Simulation summary

Ba1 Cu1 In1 Si2 in #119 was studied in PBEsol, where its bulk modulus equals 70 GPa.
Ag1 Cd1 Cu1 S4 Si1 in #82 was studied in PBEsol, where its bulk modulus equals 77 GPa.
Co3 Pt2 in #166 was studied in r2SCAN, where its bulk modulus equals 234 GPa.
Within PBEsol, Al2 Ga1 Mn6 V3 in #71 (remark: doubtful) is found to have a bulk modulus of 210 GPa.